With PBEsol+DMFT, we obtain for Al1 C1 Cr2 (11-20) (R-3m) (thickness t = 7.0 Å) a largest lasting moment of a d shell in the paramagnet of 3.246 μB and a largest instantaneous moment of a d shell of 3.527 μB.
Calculations on Ni3 Rh2 (Immm) with PBEsol+DMFT yield a largest lasting moment of a d shell in the paramagnet of 0.261 μB, a largest instantaneous moment of a d shell of 1.265 μB and a mass enhancement of the quasiparticles of 1.664.
Calculations on neutral V_Br (site 2 of 2) in Br4 Hg1 Ti2 (C2/m) (28 atoms/cell) with PBEsol+DMFT yield a largest lasting moment of a d shell in the paramagnet of 0.353 μB and a largest instantaneous moment of a d shell of 1.621 μB.
With PBEsol+DMFT, we obtain for Co1 Cu1 Pt1 (100) (I4mm) (thickness t = 5.3 Å) a largest lasting moment of a d shell in the paramagnet of 1.717 μB, a largest instantaneous moment of a d shell of 1.928 μB and a mass enhancement of the quasiparticles of 3.670.
With PBEsol+DMFT, we obtain for Cl_Se (next to 1 Mo and 2 V) in Mo1 Se4 V1 (Pmma) (1-in-16 replacement) a largest lasting moment of a d shell in the paramagnet of 0.419 μB and a largest instantaneous moment of a d shell of 1.873 μB.
With PBEsol+DMFT, we obtain for C3 N1 Ti3 V1 (R3m) a largest lasting moment of a d shell in the paramagnet of 0.120 μB, a largest instantaneous moment of a d shell of 1.731 μB and a mass enhancement of the quasiparticles of 1.130.
Calculations on olivine-type CoPO4 with PBEsol+DMFT (remark: not the ground state) yield a largest lasting moment of a d shell in the paramagnet of 3.733 μB and a largest instantaneous moment of a d shell of 3.763 μB.
With PBEsol+DMFT, we obtain for C2 Mn1 Ru1 Y1 (I-4m2) a largest lasting moment of a d shell in the paramagnet of 0.516 μB and a largest instantaneous moment of a d shell of 1.948 μB.
With PBEsol+DMFT, we obtain for Pb substituting for Mg in MgRh2 (Fd-3m) (12.5% Pb) a largest lasting moment of a d shell in the paramagnet of 0.126 μB and a largest instantaneous moment of a d shell of 1.200 μB.
With PBEsol+DMFT, we obtain for neutral Ni_Cu in Cu2 Ni7 (P-62m) (27 atoms/cell) a largest lasting moment of a d shell in the paramagnet of 0.337 μB and a largest instantaneous moment of a d shell of 1.036 μB.
Calculations on neutral V_O (3-fold site) in Ni1 O3 Se1 (Pnma) (40 atoms/cell) with PBEsol+DMFT (remark: not the ground state) yield a largest lasting moment of a d shell in the paramagnet of 1.893 μB and a largest instantaneous moment of a d shell of 1.923 μB.
Calculations on TiPtSTe3 (P3m1) with PBEsol+DMFT yield a largest lasting moment of a d shell in the paramagnet of 0.322 μB and a largest instantaneous moment of a d shell of 1.509 μB.